DFT results

24H-CdI2 [No. 156], atomically thin sheet, layer count 1; r²SCAN+D3(BJ); cleavage energy Ecl 0.19 J/m^2
GeGaSbTe4, In substituting for Ge in a sheet, 1 in 4; PBE (remark: doubtful: it includes the strain energy of another functional's geometry); substitutional energy -0.56 eV
BrCs2I5Pb2 [No. 139]; r2SCAN (remark: doubtful: the cell and its end members may not have kept one structure); enthalpy of mixing ΔH_mix from the Pm-3m end members CsPbBr3 and CsPbI3 2.995 meV/atom
O4SiSn(110) [No. 141], t_film = 9.3 Å; LDA; valence band maximum below the vacuum level 8.27 eV
Hf3TiSSe7 [Cm], sheet, 2 layers; PBE; valence band maximum below the vacuum level 5.54 eV
Na2FeCdAs2 [P-4m2]; PBE; electronic DOS in a window of about ±0.4 eV centered on the Fermi energy 0.625 states/eV per atom; spin polarisation near the Fermi level -66.11 %; maximum local spin moment 3.055 μB
AsIZn2(11-20) [No. 156], t_film = 8.3 Å; PBEsol; CBM depth below vacuum 3.62 eV
Ti5Te4 [I4/m], neutral N interstitial, 27-atom cell; revTPSS; electronic DOS in a window of about ±0.4 eV centered on the Fermi energy 0.699 states/eV per atom
potassium gallium fluoride KGaF4 [No. 119], (100) face, t_film = 11.2 Å; LDA (remark: doubtful: it includes the strain energy of another functional's geometry); E_surf 0.11 J/m^2
titanium niobium boride TiNbB2 [No. 38], neutral boron self-interstitial, simulation box of 28 atoms; rev-vdW-DF2; electronic DOS in a window of about ±0.4 eV centered on the Fermi energy 0.363 states/eV per atom
GeN2OSi(010) [No. 9], t_film = 11.4 Å; HSE06@PBE; valence band maximum below the vacuum level 7.52 eV
hafnium tungsten oxide HfWO4 [No. 2], (100) face, t_film = 10.0 Å; r2SCAN; calculated minimum direct energy gap 0.351 eV
scandium indium nitride ScInN2 [No. 166], (11-20) face, t_film = 6.6 Å; PBE; CBM depth below vacuum 3.99 eV
AsCu4Sb [No. 99], neutral antisite copper on the arsenic sublattice, 24-atom cell, chemical potentials of the pure elements; PBE; energy of formation 0.61 eV
Ge7Si5 [No. 146], neutral silicon vacancy (site 3 of 5), 24-atom host supercell, Ge-rich regime; optB86b-vdW (remark: doubtful: it includes the strain energy of another functional's geometry); energy of formation 2.50 eV
niobium tungsten selenide NbWSe4 [No. 31]; PBE+D3(BJ); unit-cell edge length a 3.309 Å; unit-cell parameter b 6.090 Å; lattice constant c 12.21 Å; mass density 8.000 g/cm3; average nearest-neighbor distance 2.565 Å; mean layer spacing 6.104 Å
cesium silver titanium fluoride Cs2AgTiF6 [No. 225]; RPBE; net magnetic moment μ 0.10 μB/atom
Ta2NbVN4 [Amm2]; r²SCAN+rVV10 (remark: doubtful: it includes the strain energy of another functional's geometry); E_f -1.38 eV/atom
GaInP2 [C2/m], Te substituting for P, 1 in 18; r2SCAN; electronic DOS in a window of about ±0.4 eV centered on the Fermi energy 0.408 states/eV per atom
ZrGeO4 [I-4m2], (100) surface, 7.7 Å film; r2SCAN (remark: doubtful: it includes the strain energy of another functional's geometry); E_surf 0.95 J/m^2
magnesium zinc oxide Mg2Zn5O7 [No. 160], gallium at the zinc position (site 5 of 5), substitution level 1/15; PBE; substitutional energy -0.04 eV
LuO7ScSi2 [No. 5], cadmium at the scandium position, substitution level 1/4; PBE; unit-cell edge length a 6.701 Å; unit-cell parameter b 8.830 Å; lattice constant c 4.767 Å; average of the 6 shortest interatomic distances from the doping site 2.327 Å; relative change in volume per atom 1.925 %
indium gallium aluminum phosphide InGaAlP3 [No. 156]; PBEsol; unit-cell edge length a 3.952 Å; lattice constant c 9.724 Å
orthorhombic Ni3Sn2(100), t_film = 3.5 Å; PBEsol; vacuum work function 4.33 eV